Within HSE06, the Cu-La pair (Cu_i–La_Hf) in baddeleyite-type hafnia (charge -1, spin 1/2, about C1 symmetry, nucleus: Hf with 7 O at 2.08 to 2.25 Å and 1 Cu at 2.59 Å, 2.59 Å from the atom with the most spin) (remark: this charge is never the stable one) is found to have a Voronoi spin population of the atom of 0.125 electrons, a s-projected spin magnetization within the atom's PAW sphere of 0.001 electrons, a N_p↑ − N_p↓ in the atom's PAW sphere of 0.003 electrons and a d contribution to the site's PAW-sphere spin magnetisation of 0.111 electrons.
The O-Mg pair (O_i–Mg_Si) in 4H-silicon carbide (4H polytype, charge -1, spin 1/2, on the quasi-cubic site of Si, about Cs symmetry, nucleus: Si with 4 C at 1.85 to 1.89 Å, 4.46 Å from the atom with the most spin, mean of 2 alike) was studied in r2SCAN on HSE06 geometries, where its Voronoi spin population of the atom equals 0.008 electrons.